Calculated properties

defect chalcopyrite CdGa₂Te₄ was studied in LDA, where its calculated band gap equals 1.08 eV.
Within HSE03, chromatite (CaCrO₄) is found to have a calculated band gap of 3.34 eV.